InBGaAl2P5 (R3m) by HSE (remark: doubtful: it includes the strain energy of another functional's geometry) -> mixing enthalpy with respect to R3m In2GaAl2P5 and R3m B2GaAl2P5 64.72 meV atom⁻¹